Crystal, Symmetry, Case, Method, Remark, Result, experimental value
ZnO, Pm-3n, "fluorine substitutional on oxygen (F_O), 1/12 substitution", DFT-HSE06, -, calculated largest spacing between adjacent energy levels near the Fermi level 2.278 eV; calculated energy of the lowest unoccupied state relative to the highest occupied state 0.000 eV, undoped ZnO (P63mc): band gap = 3.35 eV (300 K)
Li2BaSrSb2, P-3m1, "(11-20) surface, 7.2 Å film", HISS, -, calculated E_gap 1.43 eV, -
V2Hg2O7, C2/m, -, DFT-r2SCAN, -, a 7.290 angstrom; unit-cell parameter b 9.104 angstrom; lattice constant c 5.042 angstrom; density ρ 6.278 g/cm³; mean nearest-neighbour (NN) spacing 1.812 angstrom; mean separation ⟨d⟩ between mercury and its 6 closest neighbors 2.369 angstrom, -
(11-20)-oriented MoZnN2 surface, P6_3mc, 4.3 Å thin film, SG4, doubtful: the gap is so narrow that the bands may be crossed or inverted, calculated E_gap 0.06 eV, -
(0001)-oriented Cu9NiPt2 surface, P-3m1, 6.3 Å thin film, DFT-HSE06, -, N(E) within ~0.2 eV of EF 0.201 states/eV per atom, -
Cu7SrO12, Im-3, "nitrogen substitutional on oxygen (N_O), 1/24 substitution", DFT-r2SCAN, -, energy of substitution 3.73 eV, -
ordered ZnS0.5Se0.5, Pmm2, "neutral zinc-on-sulfur antisite defect (Zn_S) (site 1 of 3), 24-atom supercell", PBE0-1/3, -, calculated largest spacing between adjacent energy levels near the Fermi level 1.922 eV; calculated energy of the lowest unoccupied state relative to the highest occupied state 0.000 eV, -
CuAg2SbSe4, I-42m, -, MACE-MPA-0 (machine-learned potential), -, compression modulus 46 GPa, -
CuSr2O3, Immm, "sodium substitutional on strontium (Na_Sr), 1/10 substitution", DFT-PBEsol, -, N(E) within ~0.4 eV of EF 0.102 states/eV per atom, -
Ca2NiCuSn4, Amm2, "(010) surface, 6.5 Å film", BEEF-vdW, doubtful: it includes the strain energy of another functional's geometry, γ_surf 0.71 J/m², -
Sr2AuAg3Al4, C222, -, mBEEF, -, N(E) within ~0.4 eV of EF 0.459 states/eV per atom, -
(101)-oriented W4VNb5 surface, P4/mmm, 9.4 Å thin film, HISS, -, electron work function 3.83 eV, -
Zn6S3Se2Te, C222, "neutral vacant sulfur site (Va_S) (site 1 of 2), 24-atom host supercell, chemical potentials taken from the elemental phases", DFT (LDA), doubtful: it includes the strain energy of another functional's geometry, formation enthalpy 4.15 eV, -
Sn2NiAuBa, P4/nmm, -, HISS+SOC, doubtful, N(E) within ~0.2 eV of EF 0.329 states/eV per atom, -
ordered Zr0.75Ti0.25Ni2, Immm, -, DFT-r2SCAN, -, formation energy from the elements -0.34 eV/atom, -
(100)-oriented Zn2BaSb2 surface, P4/nmm, 12.6 Å thin film, r2SCAN+SOC, -, calculated E_gap 0.00 eV, -
Pb3PdNi2Lu3, P-62m, -, DFT-r2SCAN, -, formation energy from the elements -0.52 eV/atom, -
(110)-oriented MoV3 surface, Cmcm, 4.9 Å thin film, HSEsol, -, calculated E_gap 0.00 eV, -
Al3GaIn2ScN7, Cm, -, DFT-PBEsol, -, volume 12.4 Å3/atom, -
(11-20)-oriented Ga3B2NP4 surface, R3m, 6.9 Å thin film, DFT-HSE06, -, ionisation energy 5.71 eV, -
YHBrI, R3m, "2D slab, 1 monolayer", HSE06+D3, -, energy of cleavage 0.17 J/m², -
CuRh3Y2, R-3m, -, DFT-PBEsol, -, N(E) within ~0.4 eV of EF 0.740 states/eV per atom, -
Pt6FeCr, P4/mmm, -, DFT-PBEsol, -, N(E) within ~0.4 eV of EF 1.195 states/eV per atom; near-EF spin polarization 9.96 %; largest local magnetic moment (spin contribution) 3.226 μB, -
antiperovskite InNi3N, -, "phosphorus substitutional on nitrogen (P_N), x_P = 25%", PBEsol+DMFT, -, largest long-lived d-shell local moment in the paramagnetic state 0.079 μB; largest instantaneous d-electron local moment 1.028 μB, -